Calculated properties

N on O's site near the interface of amorphous Al2O3 on amorphous InGaZnO4, 1.4 Å into the amorphous Al2O3 from interface 2, at a site bonded to 3 Al; HSE06 (remark: one site in one model; includes a wider rearrangement of the stack; not converged with the cell's size; an unsure charge correction; this method missed its lab check; includes rebonding); vertical charge transition level above the VBM of amorphous InGaZnO4 (charge +5 → +4) 3.02 eV; Franck-Condon relaxation energy in charge state +4 after the vertical transition from +5 1.68 eV; mass-weighted distortion ΔQ (+5/+4) 5.0 amu^½ Å